compound; system; functional; remark; result
hydroxylated α-cristobalite SiO2(101) with 4.9 single silanols per nm²; "reaction O-Cu(dmap)* + H2O → O-Cu(OH)* + Hdmap (co-reactant's ligand exchange; following O-H* + Cu(dmap)2 → O-Cu(dmap)* + Hdmap; the grafted Cu is bonded to one O and one OH of the surface; dmap = 1-dimethylamino-2-propoxo), 1.63 nm² simulation cell"; r2SCAN+rVV10; the reference surface relaxed to a lower form; "difference in zero-point energy between the transition state and the adsorbed state -0.07 eV; change in the transition-state energy on including ZPE, versus separated reactants 0.05 eV; change in the pre-reaction adsorption energy on including ZPE 0.13 eV; ZPE(separated products) − ZPE(separated reactants) 0.05 eV"
amorphous In-Ga oxide (In:Ga = 1:2); "O atom (bonded to 1 In and 2 Ga; 3.65 Å from the defect) at an O vacancy (charge +2; the missing O was bonded to 3 Ga; nearest metals Ga at 2.2 Å, Ga at 2.6 Å, Ga at 2.6 Å, Ga at 3.1 Å and Ga at 3.2 Å)"; LAK on r2SCAN geometries; "such values missed their lab check; a learned potential made the glass; includes a lasting rearrangement of the glass; the sign means little, as η is near 1"; electric quadrupole coupling constant C_Q of the O-17 nucleus -5.41 MHz
all-amorphous HfO2-on-Al2O3 stack; "Al atom (bonded to 5 O at 1.76 to 1.95 Å; 2.2 Å from the defect's centre; 0.9 Å into the amorphous Al2O3 from the interface) at an O vacancy with added H (charge +3; 1.2 Å into the amorphous HfO2 from the interface) in a stack"; r2SCAN ΔSCF on HSE06 geometries; "atoms' shifts narrowly missed their lab check; one small model of the interface; includes a wider rearrangement of the stack; atoms move off their sites; the passivant doesn't stay bonded at the defect; the frozen core made Al's shifts 12% off in test molecules"; XPS binding-energy shift of Al 2p from the same atom's defect-free value 0.89 eV
amorphous indium gallium zinc oxide with an atomic ratio of In:Ga:Zn = 1:1:2; "O atom (bonded to 1 In and 2 Ga; 2.94 Å from the defect) at an O vacancy holding two H (charge +2; as one H on metal and a hydroxyl; the missing O was bonded to 1 Ga and 2 Zn; nearest metals Ga at 1.9 Å, Zn at 2.0 Å, Zn at 2.5 Å, Ga at 3.3 Å and Zn at 3.4 Å)"; LAK on r2SCAN geometries; "such values missed their lab check; a learned potential made the glass"; electric quadrupole coupling constant C_Q of the O-17 nucleus 5.76 MHz
germanium; manganese interstitial (Mn_i), at the measured lattice, charge +1, spin 2, about C3v symmetry, nucleus: Ge with 4 Ge at 2.45 to 2.53 Å and 1 Mn at 2.46 Å, 2.46 Å from the atom with the most spin; r2SCAN on HSE06 geometries; the isotropic part lacks core polarization; "a_iso(⁷³Ge) 7.85 MHz; anisotropic ⁷³Ge hyperfine coupling constant b (A∥ = a + 2b) 1.01 MHz"
amorphous Ga-Zn oxide (Ga:Zn = 5:1); "Ga atom (bonded to 5 O; 3.52 Å from the defect) at interstitial H (charge -1; as H on metal; nearest metals Zn at 1.7 Å, Ga at 1.7 Å, Ga at 2.6 Å, Ga at 2.6 Å and Ga at 3.3 Å)"; r2SCAN; "such values missed their lab check; a learned potential made the glass; usually not the lowest form at this charge; the sign means little, as η is near 1"; "NQCC C_Q for Ga-71 5.5 MHz; electric-field-gradient (EFG) asymmetry η 0.98"
F-terminated amorphous HfO2 (6.7 F nm⁻²); "surface Hf atom (bonded to 5 O and F, and to F of the adsorbate; 3.1 Å below the adsorbate-free surface's top heavy atom) beside intact adsorbed BF3, adsorbed at an areal density of 0.84/nm²"; r2SCAN+rVV10; "one small patch, and a learned potential made the glass; the surface is metastable, as it has a lower form"; "shortest Hf-O bond distance 2.06 Å; length of the longest hafnium–oxygen bond 2.26 Å; internuclear distance of the hafnium-fluorine bond 2.10 Å; r(Hf_surf–F_ads) 2.23 Å"
an O vacancy with added H near the interface of monoclinic HfO2(001) on amorphous SiO2; 0.6 Å into the amorphous SiO2 from interface 1; HSE06; "one site in one model; a metastable level; this method missed its lab check"; CTL (+1/0) relative to the m-HfO2 VBM 5.12 eV
Si2H6 adsorbed on Si-terminated tetragonal MoSi2(112) precovered with 16.9 F per nm²; 1.24 nm² cell; rev-vdW-DF2; "the surface itself rearranges; the layer has a lower arrangement that the search missed; may include a further rebuilding of the surface"; "adsorbate net charge from Bader charge analysis 0.04 e; work function shift upon adsorption -0.12 eV; highest harmonic vibrational frequency of the adsorbate 2172 cm-1"
H2* dissociation to 2 H* on tetragonal-phase WSi2(112) (Si-terminated, 8.0 Cl/nm² precoverage); periodic surface cell of 1.24 square nanometres; RPBE//rev-vdW-DF2; "the surface itself rearranges; the layer has a lower arrangement that the search missed; may include a further rebuilding of the surface; the saddle is mainly another motion than the bond's breaking; the reactant is unbound in this method, so this means little"; reaction barrier measured from the adsorbed reactant 0.87 eV
the Si vacancy on Si-terminated ThSi2-type LaSi2(101); top atoms shifted to the lowest form found in the cut's own cell; r2SCAN; "not checked against measurements; this form of the face wouldn't be stable in equilibrium"; effective formation energy (stoichiometric bulk reference, 300 °C) -0.01 eV
gas-phase dissociation SbMe2(NiPr2)⁺ → SbMe2 + NiPr2⁺ (rearranged); -; ωB97M-V//ωB97X-D3(BJ); "not checked against measurements; the ion is at best metastable"; ΔE_diss(0 K) -0.22 eV